DFT results

| Formula | Symmetry | Case | Theory | Remark | Result |
|---|---|---|---|---|---|
| orthorhombic silicon carbodiimide nitride | Aea2 | interstitial chlorine atom | G0W0 from r2SCAN + r2SCAN relaxation energies | a lower state may be missing; the host's gap may be too narrow; not converged with the cell's size; not checked against measurements | transition level above valence band (+1/0) 1.61 eV |
| baddeleyite-type hafnium dioxide | - | niobium–vacancy complex (Nb(Hf)–V(O)), on the O site with 4 Hf neighbours at a mean 2.20 Å, net spin 1 μB at charge -2 and 2 μB at charge -3, in a metastable form at charge -3 | r2SCAN meta-GGA | one charge would lose its carrier to a band | mass-weighted displacement ΔQ between the charge states (-2/-3) 2.38 amu^½ Å; largest displacement of an atom between the charge states (-2/-3) 0.17 Å |
| wurtzite AlN with Mg on 16.7% of the cation sites and Ti on 16.7% of the cation sites | - | stress-free, one quasi-random Al32Mg8Ti8N48 cell, uniform polarization reversal through the layered hexagonal structure | r2SCAN meta-GGA | the same calculation in r2SCAN+rVV10 missed its lab check; real films switch at far lower fields | intrinsic coercive field from the path's steepest slope (forward) 16.6 MV/cm; intrinsic coercive field from the path's steepest slope (backward) 15.9 MV/cm |
| orthorhombic HfWSi | Pnma | r2SCAN structure, axes b < a < c | DFT (PBEsol) | - | mean Fermi velocity 4.32 ×10⁵ m/s |